| crystal | case | method | S 3p share of the orbital emptied by vertical ionization [%] | Sc 3d share of the orbital emptied by vertical ionization [%] | H 1s share of the orbital emptied by vertical ionization [%] | root-mean-square radius of the orbital emptied by vertical ionization [Å] |
|---|---|---|---|---|---|---|
| gaseous Sc(SMe)3 | name: tris(methanethiolato)scandium | ωB97M-V//ωB97X-D3(BJ) | 83 | 8 | 5 | 1.6 |